{"formula": "NbAl3", "sg": "I4/mmm", "case": "D022 structure, in tension along [111], other stresses relaxed", "xc": "r2SCAN", "remark": "past the first instability in r2SCAN", "transverse strain along [1-10] at 15% tensile strain [%]": -1.1, "transverse strain along [1-10] at 17.5% tensile strain [%]": -1.3, "transverse strain along [1-10] at 20% tensile strain [%]": -1.5, "transverse strain along [1-10] at 22.5% tensile strain [%]": -1.7, "transverse strain along [1-10] at 25% tensile strain [%]": -1.8, "transverse strain along [1-10] at 27.5% tensile strain [%]": -1.8}
{"formula": "C1 Nb1", "sg": "Fm-3m, #225", "case": "under uniaxial tension along [110], all other stress components relaxed", "xc": "r2SCAN", "remark": "past the first instability in r2SCAN", "transverse strain perpendicular to the loading direction and to [001] at 40% tensile strain [%]": -8.6, "transverse strain perpendicular to the loading direction and to [001] at 42.5% tensile strain [%]": -8.8, "transverse strain perpendicular to the loading direction and to [001] at 45% tensile strain [%]": -9.2}